| crystal | space group | functional | remark | result |
|---|---|---|---|---|
| monoclinic Ac5U2S12 | C2/m, monoclinic | r²SCAN+rVV10 | - | number of 6d electrons per actinium atom in filled states 1.7; number of 5f electrons per actinium atom in filled states 0.4; occupied Ac 5f band centre relative to EF -2.80 eV; number of 6d electrons per uranium atom in filled states 2.5; number of 5f electrons per uranium atom in filled states 2.8; occupied U 5f band centre relative to EF -1.32 eV |
| tetragonal Ba2IrZnN | P4/mmm, tetragonal | r²SCAN+rVV10 | - | Ba 5d partial density of states at the Fermi level per eV per Ba atom 0.54; Ir 5d partial density of states at the Fermi level per eV per Ir atom 0.31; Zn 3d partial density of states at the Fermi level per eV per Zn atom 0.004; N 2p partial density of states at the Fermi level per eV per N atom 0.12 |
| monoclinic KAcCoO4 | P21/m, monoclinic | HSE06 | - | maximum magnitude of the atomic-sphere moment μ(Co) 3.04 μ_B; maximum magnitude of the atomic-sphere moment μ(O) 0.43 μ_B |
| niobium indium carbide MAX phase | P63/mmc, hexagonal | r2SCAN | - | average interband dielectric loss factor ε″ over the 800–2500 nm band 25 |
| monoclinic ordered K3AuI0.5Cl1.5 | C2/m, monoclinic | r²SCAN+rVV10 | - | number of 3p electrons per chlorine atom in filled states 5.8; occupied Cl 3p band center relative to the valence band maximum -2.28 eV |
| MgFeSnO4 | Imma | r²SCAN+U | - | m*_DOS (electrons) 0.36 m_0; effective density of states for electrons at T = 300 K 5.4e+18 cm^-3; ΔE to next CB (same spin) 1.95 eV; effective mass (holes) 16 m_0; effective hole mass for density of states calculations 17 m_0; effective valence band density of states (300 K) 1.7e+21 cm^-3 |
| orthorhombic KCu(CO3)F | Pmc21, orthorhombic | r²SCAN+U | - | number of 3p electrons per potassium atom in filled states 6.0; occupied K 3p band center relative to the valence band maximum -11.38 eV; number of 3d electrons per copper atom in filled states 9.2; occupied Cu 3d band center relative to the valence band maximum -3.50 eV; number of 2p electrons per carbon atom in filled states 1.4; occupied C 2p band center relative to the valence band maximum -6.20 eV |
| Ba8As2P3 | Cmmm | r²SCAN+rVV10 | - | average volume per atom 36.9 Å3/atom |
| monoclinic Ba2SrSn2Sb4 | C2/m, monoclinic | r²SCAN+rVV10 | metallic, and in good metals electrons carry most of the heat | B/G 2.24; vl 2.87 km/s; transverse sound velocity 1.52 km/s; average speed of sound 1.70 km/s; Debye characteristic temperature 154 K; minimum lattice thermal conductivity 0.31 W m⁻¹ K⁻¹ |
| monoclinic Ba2Ca3Pt2 | C2/m, monoclinic | r2SCAN | - | interband part of Im ε(ω) at a photon energy of 0.5 eV 47; interband part of Im ε(ω) at a photon energy of 0.75 eV 35; interband part of Im ε(ω) at a photon energy of 1 eV 28; interband part of Im ε(ω) at a photon energy of 1.25 eV 23; interband part of Im ε(ω) at a photon energy of 1.5 eV 18; interband part of Im ε(ω) at a photon energy of 2 eV 11 |
| cubic Ti6IrIn | Pm-3, cubic | r2SCAN | - | main component Vzz of the EFG tensor at Ti -4.51 ×10²¹ V/m²; EFG asymmetry parameter η at the Ti site 0.66; Ti quadrupolar coupling constant CQ (absolute value) 26.9 MHz; max. NQR freq. (Ti) 5.50 MHz; main component Vzz of the EFG tensor at In 0.45 ×10²¹ V/m²; EFG asymmetry parameter η at the In site 0.00 |
| monoclinic RbTlGe2Br6 | C2/c, monoclinic | r²SCAN+rVV10 | - | main component Vzz of the EFG tensor at Ge -8.87 ×10²¹ V/m²; EFG asymmetry parameter η at the Ge site 0.10; Ge quadrupolar coupling constant CQ (absolute value) 42.0 MHz; max. NQR freq. (Ge) 7.00 MHz |
| CaLaCu2O5 | P4/mmm | r2SCAN | - | Ca 3d partial density of states at the Fermi level per eV per Ca atom 0.009; La 5d partial density of states at the Fermi level per eV per La atom 0.001; La 4f partial density of states at the Fermi level per eV per La atom 0.001; Cu 3d partial density of states at the Fermi level per eV per Cu atom 0.11; O 2p partial density of states at the Fermi level per eV per O atom 0.074 |
| orthorhombic CsAuSe2 | Cmcm, orthorhombic | r²SCAN+rVV10 | - | E_f -0.65 eV atom⁻¹ |
| trigonal AuRhTeO6 | P-31c, trigonal | r2SCAN | - | hole effective mass in the ab plane 1.1 m_0; hole effective mass along [001] 3.1 m_0 |
| Sc4Rh3Al | P4/mmm | r2SCAN | - | abs. cross section per particle volume (small sphere in water, 400–700 nm) 19 μm²/μm³; abs. cross section per particle volume (small sphere in water, 700–1350 nm) 6.7 μm²/μm³ |